Simulation summary

non-crystalline In-Zn oxide of metal composition In:Zn = 1:3, O atom (bonded to 1 In and 3 Zn; 3.68 Å from the defect) at interstitial H (charge +1; as a hydroxyl; nearest metals Zn at 2.4 Å, Zn at 2.4 Å, Zn at 2.5 Å, Zn at 2.9 Å and Zn at 2.9 Å) / r2SCAN meta-GGA (remark: not checked against measurements; a learned potential made the glass; without the cell's charged background, about 0.2 eV higher per unit of positive charge; with the core hole its sign may differ) / initial-state chemical shift of the O 1s binding energy from its mean in the defect-free film: -0.03 eV / defect-induced initial-state shift in the O 1s binding energy of the same atom: 0.04 eV